DFT results

Task: estimate the r2SCAN+rVV10 result for a single adsorbed tungsten atom on (111)-oriented gold strained 3% in biaxial tension.
Answer: hcp-site energy referenced to the fcc site -0.045 eV